DFT results

Formula	Space group	Theory	Isotropic Eliashberg T$_c$ [K]
trigonal Pd$_2$AgH$_2$	P$\bar{3}$m1	isotropic Eliashberg theory in PBEsol	0.3
cubic Ba$_2$SrCa	Fm$\bar{3}$m	isotropic Eliashberg theory in PBEsol	0.0
orthorhombic MgGa$_2$	Cmcm	isotropic Eliashberg theory in PBEsol	5.2
cubic LuPb$_3$	Pm$\bar{3}$m	isotropic Eliashberg theory in PBEsol	3.9
orthorhombic Zr$_2$Al$_3$	Fdd2	isotropic Eliashberg theory in r2SCAN	0.0
Heusler Au$_2$ZrIn	Fm$\bar{3}$m	isotropic Eliashberg theory in PBEsol	0.5
SrRh3As	P4mm	isotropic Eliashberg theory in PBEsol	0.7
LaTh2BiSb2	P-3m1	isotropic Eliashberg theory in PBEsol	0.0
Ca2SnGe2	P4/mbm	isotropic Eliashberg theory in PBEsol	0.8
tetragonal LaTc$_2$Ga$_2$B	P4/mmm	isotropic Eliashberg theory in PBEsol	0.0
hexagonal AlHf$_3$N$_2$	P6$_3$/mmc	isotropic Eliashberg theory in PBEsol	0.4
MgZn2-type Na$_2$Ba	-	isotropic Eliashberg theory in PBEsol	0.0
ScMgIr2	Fm-3m	isotropic Eliashberg theory in PBEsol	0.0
trigonal LaCuSnH	P$\bar{3}$m1	isotropic Eliashberg theory in PBEsol	0.1
rhombohedral In$_3$Se$_4$	R$\bar{3}$m	isotropic Eliashberg theory in PBEsol	0.3
tetragonal MgTlIn$_2$	P4/mmm	isotropic Eliashberg theory in PBEsol	1.9
tetragonal ThAuSi	I4$_1$md	isotropic Eliashberg theory in PBEsol	2.8
CaPt3As	P4/nmm	isotropic Eliashberg theory in r2SCAN	5.0
tetragonal Y$_4$CuS$_3$	I4/mmm	isotropic Eliashberg theory in PBEsol	0.3
orthorhombic BaAu	Pnma	isotropic Eliashberg theory in PBEsol	0.0
NbBi4	P4/mcc	isotropic Eliashberg theory in PBEsol	0.9
orthorhombic SrAg$_2$In	Pmma	isotropic Eliashberg theory in PBEsol	0.1
tetragonal ScNiGa$_5$	P4/mmm	isotropic Eliashberg theory in PBEsol	0.2
orthorhombic LaThB$_2$N$_2$	Amm2	isotropic Eliashberg theory in PBEsol	0.0
tetragonal LiPt$_2$Ga	I4/mmm	isotropic Eliashberg theory in PBEsol	0.0
cubic La$_3$Sn	Pm$\bar{3}$m	isotropic Eliashberg theory in PBEsol	7.9